## DyF₇Hf (space group P2₁, No. 4)
r2SCAN meta-GGA results
remark: 4f levels left out
convex hull distance ΔE_hull: 15 meV per atom
density ρ: 5.73 g/cm^3
heat of formation with spin-orbit effects included: -4.254 eV/atom

## Br₄Cl₂K₂Ru (space group C2/m, No. 12)
r2SCAN+rVV10 results
Néel point: 51 K
mean-field ordering temperature: 67 K
asymptotic Curie temperature: -67 K
magnon bandwidth: 18 meV
maximum magnon velocity: 12 km s⁻¹
minimum magnon velocity v_min: 9.3 km s⁻¹

## AgBaNpO₅ (space group C2/c, No. 15)
HSE06 hybrid DFT results
calculated VBM–CBM gap: 2.41 eV

## Br₆In₂MgMn (space group P-1, No. 2)
r2SCAN+U+rVV10 results
electron effective mass m*: 0.44 m0

## As₂BaCoIr (space group I-4m2, No. 119)
r2SCAN meta-GGA results
net spin moment: 0.00 μB per atom

## B₄Ir₄Pd (space group P-1, No. 2), recoil-free γ-ray resonance absorption by iridium-193
r2SCAN meta-GGA results
mean IS (vs. metallic Ir): 0.06 mm/s

## Cr₅Fe₃ (space group Cmmm, No. 65)
r2SCAN meta-GGA results
maximum integrated spin magnetization within an atomic sphere: 2.81 μB

## Mn2V3O8 (space group C2/m)
r2SCAN+U results
convex hull distance ΔE_hull: 27 meV per atom
density ρ: 4.55 g/cm^3

## GdBiO4 (space group P21/c)
r2SCAN shifted to the HSE06 gap results
long-wavelength refractive index: 2.26
clamped-ion dielectric permittivity ε(∞): 5.12
refractive index n (λ = 589 nm): 2.44
static electronic birefringence: 0.088
birefringence Δn at 589 nm: 0.119
energy at which direct absorption first reaches 1 per micrometre: 2.39 eV

## CaNi₁₂P₆ (space group R-3m, No. 166)
r2SCAN meta-GGA results
enthalpy of formation: -0.53 eV/atom

## AsCa₂Pd₄Sn₃ (space group P-4m2, No. 115)
r2SCAN meta-GGA results
modulus of the arsenic nuclear quadrupole coupling e²Qq/h: 68.5 MHz
maximum arsenic nuclear quadrupole resonance (NQR) frequency: 34.2 MHz

## CePtAl5 (space group P4/mmm)
r2SCAN meta-GGA results
enthalpy of formation: -0.67 eV/atom

## CoFeS4 (space group P21/c)
r2SCAN meta-GGA results
Pugh's ratio B/G: 1.33
longitudinal wave speed cL: 7.27 km s⁻¹
vt: 4.46 km s⁻¹
Debye sound velocity vD: 4.92 km s⁻¹
Debye temp.: 613 K
minimum phonon thermal conductivity: 1.6 W m-1 K-1

## Ag₂CuF₈Tl (space group I-4, No. 82)
r2SCAN meta-GGA results
net spin moment: 0.17 μB per atom

## Cl₆IrKMg (space group P-31c, No. 163)
r2SCAN+rVV10 results
mean Bader atomic volume of potassium: 21.7 Å3
mean Bader atomic volume of magnesium: 5.5 Å3
mean Bader atomic volume of iridium: 14.8 Å3
mean Bader atomic volume of chlorine: 30.3 Å3

## CrIr₆V₃ (space group P2₁/m, No. 11)
r2SCAN meta-GGA results
V 3d contribution to N(EF) in states per eV per V atom: 0.85
Cr 3d contribution to N(EF) in states per eV per Cr atom: 0.59
Ir 5d contribution to N(EF) in states per eV per Ir atom: 0.41

## Pr₅Si₃ (space group I4/mcm, No. 140)
r2SCAN meta-GGA results
electronic density of states at the Fermi level N(EF): 0.61 per eV per atom

## AgBaRhSn₂ (space group I-4m2, No. 119)
r2SCAN meta-GGA results
enthalpy of formation: -0.45 eV/atom

## AgIr₃La₂Sb₄ (space group P-4m2, No. 115)
r2SCAN meta-GGA results
La 5d contribution to N(EF) in states per eV per La atom: 0.49
La 4f contribution to N(EF) in states per eV per La atom: 0.11
Ir 5d contribution to N(EF) in states per eV per Ir atom: 0.47
Ag 4d contribution to N(EF) in states per eV per Ag atom: 0.070
Sb 5s contribution to N(EF) in states per eV per Sb atom: 0.046
Sb 5p contribution to N(EF) in states per eV per Sb atom: 0.26

## Cl₅FeNi (space group C2/c, No. 15)
r2SCAN+U+rVV10 results
electric field gradient Vzz at Ni: -5.41 ×10²¹ V/m²
quadrupole asymmetry parameter for nickel: 0.35
modulus of the nickel nuclear quadrupole coupling e²Qq/h: 21.2 MHz
maximum nickel nuclear quadrupole resonance (NQR) frequency: 10.8 MHz
electric field gradient Vzz at Fe: 2.26 ×10²¹ V/m²
quadrupole asymmetry parameter for iron: 0.11

## FeTiZr (space group Imma, No. 74)
r2SCAN meta-GGA results
enthalpy of formation: -0.11 eV/atom

## Ru₄Sc₃Ta (space group I4/mmm, No. 139)
r2SCAN meta-GGA results
ρλ figure of merit along the worst transport axis: 12.1 ×10⁻¹⁶ Ω m²

## I₆MgPa (space group C2/m, No. 12)
r2SCAN+rVV10 results
convex hull distance ΔE_hull: 33 meV per atom
cohesive energy Ec: 3.30 eV/atom
density ρ: 5.21 g/cm^3
heat of formation with spin-orbit effects included: -1.112 eV/atom

## CaIn₅Mg (space group P4/mmm, No. 123)
r2SCAN meta-GGA results
unscreened free-electron (Drude) plasma energy: 6.16 eV
minimum unscreened plasma energy over polarizations: 5.91 eV
lowest plasmon energy ħω_pl: 11.24 eV
−ε′/ε″ (633 nm): 1.5
solar absorptance of an opaque sample: 19 %
visible light transmittance of a 10 nm film: 24 %